Simulation summary

formula, symmetry, case, theory, remark, result
LaBiRuAlO6, R3, -, HSE03, -, magnetization M 0.10 Bohr magnetons per atom
ordered CoSn₁.₅Si₀.₅, No. 224, -, PET-OMAD-S (machine-learned potential), -, G_VRH 45.89 GPa; Hill Young's modulus E_H 121.6 GPa; maximum zone-centre phonon frequency ω_max of the modelled cell 252.5 1/cm; Poisson's ratio ν_H in the Hill approximation 0.325; polycrystalline longitudinal sound velocity 4.710 km s⁻¹; S-wave velocity of the polycrystalline material 2.399 km s⁻¹
GaMg₂AgO₄, No. 121, -, PBEsol, -, θ_D^el 387.6 K
AlNbO4, Pnc2, -, BLYP+U, -, hole conductivity effective mass (directional harmonic mean) 2.030 mₑ
AuNaP₂, No. 8, -, MACE-MPA-0 (machine-learned potential), -, G_VRH 15.46 GPa; Hill Young's modulus E_H 40.83 GPa; Poisson's ratio ν_H in the Hill approximation 0.321; polycrystalline longitudinal sound velocity 3.435 km s⁻¹; S-wave velocity of the polycrystalline material 1.765 km s⁻¹; θ_D^el 205.2 K
PtCoSe₄, No. 10, "under uniaxial strain of +3% in the [010] direction, other dimensions fixed", rVV10, -, calculated band-gap energy 0.00 eV
tetragonal Pt₂Si, -, ε_biax = +2.4% in the (100) plane, MS1, -, electronic density of states near the Fermi level (within about 0.2 eV) 0.249 states/eV per atom; mean Fermi speed 10.84 10⁵ m/s; E_strain 13.41 meV per atom; average in-plane stress (tensile positive) 5.254 GPa
AlNaS₂, No. 166, -, MACE-MPA-0 (machine-learned potential), -, lowest Γ-point phonon frequency excluding acoustic modes (imaginary reported as negative) 146.8 1/cm
ordered HgSe₀.₂Te₀.₈, No. 82, -, HSE06, -, calculated band-gap energy 0.00 eV
Rb2PdAsP, P21/m, -, r2SCAN, -, cell length a 6.687 angstrom; unit cell dimension b 6.118 angstrom; unit-cell edge length c 7.979 angstrom; D_calc 4.254 g/cc; average nearest-neighbor distance 2.774 angstrom; lattice angle β of the conventional cell 113.6 degrees
In₄AuAgCa₆, No. 139, -, r2SCAN, -, electronic density of states near the Fermi level (within about 0.4 eV) 0.493 states/eV per atom; maximum zone-centre phonon frequency ω_max of the modelled cell 196.9 1/cm; excess enthalpy over a mechanical mixture of P4/mmm Ca₃AgIn₂ and P4/mmm Ca₃AuIn₂ 0.676 meV per atom
Al₂Pt₂CoLa, No. 66, -, r2SCAN, doubtful: the cell and its end members may not have kept one structure, excess enthalpy over a mechanical mixture of P6/mmm LaPt₃Al₂ and P6/mmm LaCo₃Al₂ -24.72 meV per atom
CdLaAg2, R-3m, -, mBEEF, -, electronic density of states near the Fermi level (within about 0.2 eV) 0.766 states/eV per atom; mean Fermi speed 4.757 10⁵ m/s
WO₃, No. 113, ε_biax = +1.5% in the (001) plane, HSE06, without LO-TO splitting, highest optical phonon frequency at Γ 1071 1/cm
ordered In₀.₅Ga₀.₅S₀.₇₅Se₀.₂₅, No. 156, at 4.5 gigapascals, HSE06+D3, -, calculated minimum direct energy gap 1.971 eV
MgCN₂, No. 166, -, OFR2, -, calculated band-gap energy 3.71 eV
Nb₄CN₃, No. 42, -, r2SCAN, -, D_calc 8.031 g/cc; average nearest-neighbor distance 2.225 angstrom; cell length a 5.728 angstrom; unit cell dimension b 5.959 angstrom; unit-cell edge length c 10.31 angstrom; average distance between N and its 6 nearest neighbours 2.239 angstrom
SrMgAg2In2, P-3m1, -, r2SCAN, -, electronic density of states near the Fermi level (within about 0.2 eV) 0.395 states/eV per atom
CuLaSb₂, No. 129, -, HSE06, without LO-TO splitting, highest optical phonon frequency at Γ 170 1/cm
MgGe₂S₂Se, No. 71, -, r2SCAN, -, enthalpy of formation -0.60 eV/atom
GaPd, No. 62, -, PBEsol, -, lowest Γ-point phonon frequency excluding acoustic modes (imaginary reported as negative) 71.03 1/cm
GaAl2BAs4, P3m1, -, optB88-vdW, -, average volume per atom 21.4 Å3/atom
SiGe₈C, No. 160, -, r2SCAN, without LO-TO splitting, highest optical phonon frequency at Γ 639 1/cm
AgMgP, No. 129, -, PBEsol, -, enthalpy of formation -0.31 eV/atom